Relaxed structures from a DFT study of interstitial Cu at the perfect screw dislocation in InP (F-43m)

They can include metastable forms and reference structures, such as a clean host or a free molecule. Learned potentials proposed many of the starting structures, and made any amorphous part.

The defect in the dipole's cell (CuIn288P288, charge -3), relaxed in r2SCAN:
577
Lattice="22.1075 -20.4519 2.0873 21.4886 20.4519 -2.0897 0 0 16.707" pbc="T T T"
In 31.329 10.651 -0.992
P 14.398 9.723 -0.822
P 28.899 9.856 -0.773
In 14.388 7.163 -0.73
P 19.253 6.365 -0.558
P 26.497 6.428 -0.596
P 21.654 9.799 -0.569
In 16.805 10.587 -0.646
In 24.063 10.676 -0.603
P 16.806 13.144 -0.61
In 26.467 14.122 -0.616
In 21.657 7.242 -0.528
P 24.058 13.233 -0.527
In 19.209 14.018 -0.503
P 19.183 16.571 -0.338
In 21.581 17.458 -0.304
In 35.168 0.336 -0.018
In 42.363 0.412 0.044
P 21.475 20.002 0
In 5.948 0.499 0.115
P 26.749 -3.795 0.398
In 14.698 -3.081 0.412
In 31.222 0.568 0.443
P 5.906 3.049 0.42
In 29.16 -2.91 0.493
In 37.424 3.751 0.487
P 35.03 2.852 0.706
In 8.301 3.926 0.676
P 31.636 -7.201 0.841
P 12.35 -4.031 0.818
P 8.31 6.482 0.768
In 12.293 -6.549 0.859
In 32.556 7.234 0.947
P 10.754 9.789 0.993
In 10.747 7.223 1.101
P 32.555 9.797 1.062
P 9.844 -7.245 1.222
In 34.042 -6.379 1.232
In 13.182 10.579 1.235
P 34.005 -3.806 1.346
P 13.236 2.895 1.336
P 30.11 6.521 1.28
In 27.697 10.728 1.34
In 30.129 3.987 1.364
P 15.624 6.328 1.389
P 27.703 13.286 1.437
P 11.138 -0.604 1.523
In 15.635 3.766 1.549
In 18.029 7.195 1.514
In 25.284 7.289 1.492
P 18.029 9.754 1.454
P 25.286 9.848 1.475
In 20.436 10.627 1.521
In 15.595 13.99 1.473
In 7.354 -2.864 1.59
P 27.743 3.024 1.645
P 22.878 6.41 1.567
P 20.432 13.183 1.577
In 22.838 14.063 1.582
P 4.949 -3.776 1.667
In 36.433 -3.05 1.66
P 20.498 2.965 1.713
In 22.892 3.853 1.714
P 22.807 16.614 1.757
In 13.464 0.378 1.925
P 18.223 -0.481 2.048
In 20.593 0.417 2.013
In 27.686 0.454 1.979
P 36.315 -0.509 2.097
P 25.312 -0.413 2.057
P 7.192 -0.342 2.137
In 38.726 0.378 2.139
In 2.359 0.458 2.111
P 20.809 -17.49 2.422
In 23.209 -16.601 2.422
P 23.102 -3.838 2.384
In 18.286 -3.026 2.371
In 25.5 -2.947 2.436
P 15.899 -3.915 2.515
P 38.665 2.919 2.538
In 4.716 3.878 2.527
P 23.186 -14.044 2.571
In 18.338 -13.264 2.622
In 25.594 -13.17 2.645
In 20.742 -9.828 2.62
P 20.734 -7.272 2.562
In 23.138 -6.391 2.562
P 15.93 -14.137 2.743
P 18.336 -10.706 2.684
P 25.594 -10.608 2.668
P 28.008 -7.162 2.711
In 15.901 -6.462 2.668
P 30.459 -3.733 2.697
In 28.001 -9.721 2.803
In 11.06 -2.974 2.788
P 9.553 3.192 2.785
In 13.491 -9.855 2.912
In 30.433 -6.309 2.889
In 33.786 3.795 2.883
P 13.498 -7.306 2.954
In 9.432 0.649 2.969
P 33.784 6.363 2.99
P 11.988 6.366 3.232
In 31.336 10.702 3.186
P 35.301 -7.321 3.291
In 31.224 0.657 3.284
In 12.001 3.795 3.349
In 8.639 -6.3 3.354
In 14.405 7.18 3.449
In 28.891 7.342 3.396
P 14.405 9.738 3.354
P 28.906 9.894 3.412
In 32.839 -2.989 3.511
P 31.34 3.198 3.456
In 16.812 10.594 3.531
P 8.666 -3.731 3.557
P 19.253 6.361 3.622
P 26.492 6.452 3.579
P 21.656 9.798 3.611
In 24.064 10.676 3.578
P 16.816 13.151 3.567
In 26.472 14.117 3.562
P 37.697 -3.911 3.714
P 16.873 2.925 3.687
In 26.504 3.893 3.703
In 21.656 7.24 3.651
P 24.062 13.231 3.653
In 19.221 14.025 3.673
In 3.721 -2.946 3.804
P 24.102 3.013 3.821
In 19.27 3.802 3.777
P 19.203 16.578 3.84
In 40.091 -3.028 3.856
In 21.602 17.467 3.877
P 14.572 -0.517 4.082
P 21.763 -0.446 4.136
P 28.977 -0.346 4.082
In 16.954 0.383 4.076
In 24.125 0.465 4.112
P 40.014 -0.481 4.159
P 3.545 -0.411 4.166
In 42.399 0.413 4.201
P 21.517 20.014 4.172
In 35.246 0.376 4.299
In 5.923 0.452 4.253
In 21.883 -2.99 4.447
P 24.419 -17.447 4.496
In 19.581 -16.655 4.539
P 19.492 -3.878 4.478
In 19.517 -6.43 4.644
P 26.738 -3.778 4.575
In 14.638 -3.048 4.573
P 5.953 3.021 4.586
P 19.56 -14.096 4.696
P 26.801 -14.015 4.739
In 21.968 -13.216 4.669
P 21.962 -10.657 4.711
In 24.371 -9.78 4.746
P 17.118 -7.307 4.75
P 24.363 -7.22 4.672
In 29.137 -2.867 4.66
In 37.432 3.772 4.677
In 17.122 -9.859 4.785
In 26.772 -6.336 4.769
P 32.92 -0.595 4.764
In 14.715 -13.273 4.864
In 29.205 -13.143 4.925
P 29.208 -10.59 4.91
P 35.032 2.894 4.886
In 8.343 3.968 4.882
P 14.716 -10.72 4.961
P 31.644 -7.246 5.016
In 12.245 -6.333 5.019
P 12.211 -3.759 4.962
P 8.316 6.506 4.956
In 31.639 -9.807 5.135
In 32.542 7.239 5.123
P 10.759 9.777 5.176
P 32.548 9.803 5.231
In 10.763 7.21 5.288
P 9.844 -7.186 5.402
In 34.091 -6.555 5.381
In 13.19 10.551 5.434
P 34.152 -4.034 5.459
P 13.237 2.856 5.496
P 30.102 6.502 5.46
In 27.688 10.744 5.525
In 30.084 3.953 5.559
P 15.622 6.322 5.569
P 18.029 9.755 5.633
P 27.7 13.295 5.625
In 15.616 3.754 5.731
P 22.872 6.41 5.75
In 18.025 7.194 5.693
In 25.279 7.284 5.679
P 25.284 9.845 5.657
In 20.436 10.632 5.7
In 15.602 13.978 5.656
P 4.965 -3.787 5.844
In 36.506 -3.078 5.822
In 7.386 -2.901 5.768
In 9.516 0.503 5.801
P 27.694 3.056 5.808
P 20.437 13.19 5.758
In 22.845 14.073 5.761
P 20.492 2.965 5.898
In 22.89 3.853 5.899
P 22.83 16.628 5.939
In 13.309 0.294 6.129
In 27.7 0.506 6.081
P 18.17 -0.479 6.198
P 25.324 -0.398 6.214
In 20.545 0.413 6.187
P 36.543 -0.547 6.254
P 7.161 -0.394 6.286
In 38.88 0.385 6.301
In 2.42 0.451 6.313
In 18.25 -3.023 6.536
P 20.81 -17.493 6.601
In 23.211 -16.611 6.604
P 23.1 -3.832 6.566
In 25.496 -2.932 6.616
P 20.73 -7.265 6.743
In 23.134 -6.387 6.742
P 15.863 -3.905 6.668
P 38.684 2.915 6.71
In 4.743 3.861 6.678
P 23.187 -14.053 6.75
In 18.339 -13.254 6.803
In 25.597 -13.183 6.828
P 25.586 -10.624 6.846
In 20.74 -9.822 6.799
In 15.885 -6.45 6.833
P 30.417 -3.81 6.825
P 15.93 -14.12 6.928
P 18.334 -10.696 6.866
P 27.99 -7.204 6.884
P 9.535 2.94 6.911
In 27.999 -9.762 6.984
P 32.896 -0.599 7.034
In 13.48 -9.836 7.053
P 13.474 -7.284 7.056
In 30.412 -6.367 7.052
In 33.727 3.771 7.06
In 11.087 -2.903 7.214
P 33.763 6.345 7.161
P 11.24 -0.399 7.311
In 32.848 -3.136 7.431
P 11.971 6.294 7.411
In 31.327 10.682 7.364
P 35.316 -7.357 7.497
In 11.934 3.695 7.488
P 14.399 9.704 7.548
In 8.635 -6.283 7.552
P 31.299 3.06 7.577
In 14.382 7.141 7.63
In 28.881 7.344 7.562
P 28.895 9.887 7.588
In 16.803 10.578 7.713
In 26.476 14.135 7.747
P 8.661 -3.731 7.779
P 19.249 6.363 7.802
P 26.489 6.438 7.763
In 21.653 7.241 7.834
P 21.654 9.801 7.791
In 24.064 10.682 7.757
P 16.81 13.136 7.753
P 24.064 13.24 7.835
P 37.709 -3.924 7.91
P 16.866 2.912 7.87
In 26.507 3.878 7.915
In 19.212 14.018 7.854
In 40.1 -3.036 8.034
In 3.753 -2.932 7.988
P 24.1 3.007 8.007
In 19.254 3.804 7.958
P 19.196 16.571 8.025
In 21.595 17.461 8.05
P 28.784 -0.47 8.186
P 14.658 -0.528 8.288
P 40.076 -0.491 8.346
P 21.74 -0.441 8.314
In 35.124 0.305 8.256
In 16.995 0.364 8.29
In 24.122 0.456 8.278
P 21.52 20.009 8.347
P 3.673 -0.39 8.357
In 42.438 0.418 8.375
In 31.066 0.624 8.416
In 6.104 0.48 8.49
P 19.467 -3.87 8.648
In 21.864 -2.987 8.622
P 24.438 -17.45 8.672
In 19.592 -16.646 8.72
P 26.721 -3.816 8.743
In 21.969 -13.218 8.844
P 24.351 -7.236 8.846
In 19.499 -6.423 8.82
In 14.649 -3.045 8.768
In 29.134 -2.951 8.818
P 5.942 3.026 8.774
In 37.399 3.726 8.838
P 19.563 -14.092 8.872
P 26.816 -14.028 8.917
P 21.958 -10.662 8.886
In 24.366 -9.792 8.923
P 17.095 -7.296 8.926
In 26.759 -6.366 8.94
In 14.692 -13.264 9.041
In 17.103 -9.852 8.962
P 34.99 2.817 9.023
In 8.375 3.792 9.01
In 29.224 -13.167 9.134
P 14.689 -10.701 9.127
P 29.216 -10.608 9.099
P 8.341 6.38 9.129
P 31.642 -7.244 9.188
In 12.286 -6.457 9.199
P 12.296 -3.949 9.207
In 31.645 -9.807 9.314
In 32.556 7.234 9.302
P 10.754 9.762 9.352
P 32.552 9.795 9.408
In 34.073 -6.471 9.525
In 10.758 7.188 9.45
P 9.848 -7.218 9.578
P 34.084 -3.927 9.562
P 30.108 6.524 9.622
In 13.174 10.579 9.597
P 13.191 2.825 9.689
In 30.131 3.992 9.697
In 27.685 10.707 9.712
P 15.604 6.302 9.753
P 18.018 9.742 9.816
P 25.274 9.833 9.835
P 27.686 13.259 9.803
In 15.58 13.995 9.823
In 15.578 3.727 9.902
P 22.87 6.398 9.929
In 18.008 7.179 9.871
In 25.277 7.276 9.857
In 20.423 10.622 9.878
P 20.42 13.18 9.941
In 22.826 14.062 9.938
P 4.99 -3.763 10.038
In 36.47 -3.03 9.974
In 7.418 -2.839 9.982
P 27.752 3.004 9.98
P 20.483 2.957 10.077
In 22.882 3.841 10.083
P 22.797 16.614 10.121
P 10.98 -0.774 10.192
P 36.438 -0.488 10.334
In 13.262 0.258 10.272
In 27.676 0.427 10.288
P 18.169 -0.478 10.436
P 25.3 -0.425 10.4
In 20.553 0.409 10.398
In 38.819 0.374 10.417
In 2.416 0.45 10.446
P 7.282 -0.327 10.592
P 23.095 -3.844 10.732
In 18.262 -3.023 10.733
P 20.827 -17.489 10.775
In 23.228 -16.603 10.777
In 25.496 -2.957 10.789
P 23.19 -14.047 10.925
P 20.723 -7.274 10.91
In 23.127 -6.395 10.914
P 15.871 -3.898 10.873
P 38.671 2.912 10.877
In 4.747 3.866 10.879
In 18.322 -13.271 10.975
In 25.601 -13.186 10.998
P 18.324 -10.711 11.032
P 25.59 -10.624 11.02
In 20.731 -9.831 10.971
In 15.885 -6.444 11.029
P 30.435 -3.792 11.002
P 15.913 -14.153 11.087
P 27.996 -7.194 11.057
In 27.999 -9.75 11.155
In 30.42 -6.352 11.226
P 9.55 3.086 11.21
In 33.792 3.756 11.223
In 13.486 -9.846 11.256
P 13.482 -7.298 11.288
In 31.113 0.686 11.259
P 33.782 6.333 11.334
In 11.071 -2.963 11.363
P 33.227 -0.615 11.49
In 31.331 10.654 11.544
In 32.86 -3.097 11.636
P 11.984 6.335 11.598
P 35.284 -7.317 11.654
In 8.619 -6.333 11.719
In 9.551 0.56 11.691
In 11.979 3.753 11.697
P 14.386 9.748 11.726
P 31.35 3.159 11.766
In 14.39 7.18 11.807
In 28.905 7.289 11.767
P 28.904 9.845 11.773
P 26.497 6.424 11.934
In 16.797 10.597 11.887
In 24.051 10.662 11.934
P 16.79 13.156 11.927
In 26.453 14.1 11.915
P 8.647 -3.789 11.969
P 16.834 2.896 12.044
P 19.235 6.343 11.977
In 21.64 7.226 12.006
P 21.642 9.784 11.965
P 24.045 13.217 12.008
In 19.197 14.027 12.031
P 37.674 -3.903 12.064
In 19.236 3.781 12.135
In 26.529 3.864 12.054
In 40.073 -3.023 12.206
In 3.716 -2.949 12.153
P 24.121 2.998 12.177
P 19.165 16.582 12.204
In 21.567 17.466 12.23
P 29.02 -0.36 12.38
P 14.44 -0.518 12.532
P 40.02 -0.475 12.497
P 3.53 -0.416 12.542
P 21.797 -0.449 12.492
In 16.856 0.352 12.465
In 42.403 0.414 12.537
In 24.175 0.451 12.488
P 21.455 20.012 12.541
In 5.912 0.444 12.625
In 35.317 0.377 12.567
P 24.445 -17.452 12.845
P 19.497 -3.882 12.826
In 21.89 -2.993 12.802
In 19.58 -16.649 12.883
P 26.762 -3.776 12.915
P 19.56 -14.091 13.044
In 21.967 -13.212 13.017
P 24.366 -7.218 13.018
In 19.516 -6.433 12.998
In 14.646 -3.038 12.959
In 29.179 -2.876 12.987
P 5.949 3.016 12.964
In 37.432 3.766 13.024
P 26.814 -14.024 13.091
P 21.96 -10.654 13.059
In 17.116 -9.865 13.136
In 24.37 -9.778 13.092
P 17.116 -7.312 13.097
In 26.776 -6.334 13.111
In 14.707 -13.287 13.212
P 35.037 2.878 13.234
In 8.337 3.967 13.247
In 29.228 -13.176 13.261
P 14.711 -10.733 13.302
P 29.217 -10.614 13.257
P 8.316 6.507 13.32
P 31.639 -7.237 13.367
In 12.251 -6.44 13.404
P 12.259 -3.888 13.41
In 31.64 -9.799 13.482
In 32.549 7.197 13.478
P 10.753 9.797 13.532
Cu 32.874 -0.418 13.625
In 10.759 7.228 13.632
P 32.55 9.762 13.587
In 34.073 -6.477 13.728
P 9.833 -7.241 13.758
P 34.071 -3.944 13.781
P 30.128 6.407 13.82
In 13.17 10.614 13.792
P 13.19 2.815 13.906
P 15.604 6.299 13.923
In 27.682 10.706 13.875
In 30.139 3.834 13.954
In 18.009 7.18 14.044
In 25.279 7.263 14.027
P 18.018 9.744 13.983
P 25.276 9.823 14.006
P 27.678 13.257 13.974
In 15.576 14 14.014
In 7.347 -2.94 14.114
In 15.589 3.726 14.091
P 22.87 6.398 14.098
In 20.424 10.623 14.05
P 20.421 13.181 14.107
In 22.828 14.064 14.111
P 4.929 -3.804 14.208
In 36.454 -3.054 14.157
P 20.496 2.957 14.241
P 27.722 3.033 14.169
In 22.896 3.843 14.244
P 22.796 16.618 14.287
P 18.193 -0.495 14.53
In 20.566 0.407 14.53
In 27.843 0.494 14.466
In 9.383 0.59 14.521
P 36.51 -0.525 14.608
P 25.433 -0.396 14.579
In 38.859 0.377 14.64
P 7.059 -0.438 14.711
In 13.311 0.303 14.698
In 2.352 0.457 14.659
P 20.813 -17.49 14.942
In 23.214 -16.607 14.94
P 23.126 -3.829 14.914
In 18.276 -3.034 14.895
P 15.891 -3.928 15.024
In 25.528 -2.935 14.964
In 4.716 3.884 15.029
P 23.189 -14.048 15.095
P 20.74 -7.265 15.093
In 23.146 -6.384 15.092
P 38.686 2.915 15.059
In 18.339 -13.257 15.153
In 25.598 -13.173 15.167
P 18.337 -10.699 15.215
P 25.589 -10.613 15.192
In 20.743 -9.822 15.151
P 27.997 -7.188 15.228
In 15.897 -6.476 15.192
P 30.426 -3.77 15.192
P 15.932 -14.125 15.276
In 28.002 -9.746 15.316
In 13.489 -9.893 15.416
P 13.497 -7.348 15.433
In 30.415 -6.329 15.398
P 9.513 3.037 15.358
In 33.736 3.737 15.441
P 33.769 6.319 15.522
In 11.044 -3.137 15.56
In 32.843 -3.046 15.833
P 32.977 -0.536 15.786
P 11.968 6.339 15.77
P 35.267 -7.277 15.878
In 8.613 -6.356 15.896
In 11.934 3.764 15.871
In 28.899 7.305 15.903
P 11.13 -0.609 15.964
P 31.334 2.965 16.029
P 8.607 -3.803 16.126
P 16.883 2.918 16.217
P 37.65 -3.9 16.267
In 3.708 -2.934 16.331
In 19.274 3.81 16.301
In 26.518 3.869 16.267
In 40.052 -3.027 16.398
P 24.112 3.002 16.352
P 21.786 -0.442 16.647
P 28.918 -0.405 16.649
In 17.075 0.384 16.619
In 24.174 0.451 16.616
P 14.746 -0.552 16.671
P 39.981 -0.483 16.744
P 3.56 -0.398 16.715
P 24.417 -17.443 17.022
P 19.495 -3.877 17.001
In 21.889 -2.986 16.971
In 19.591 -16.646 17.063
P 19.568 -14.09 17.221
In 21.973 -13.214 17.192
P 21.966 -10.656 17.238
P 24.366 -7.224 17.2
In 19.516 -6.431 17.174
P 26.804 -14.006 17.266
In 17.111 -9.867 17.317
In 24.374 -9.78 17.272
P 17.113 -7.311 17.279
In 26.775 -6.347 17.291
In 14.697 -13.286 17.399
P 29.211 -10.562 17.443
In 29.201 -13.115 17.466
P 14.699 -10.724 17.495
In 31.643 -9.769 17.665
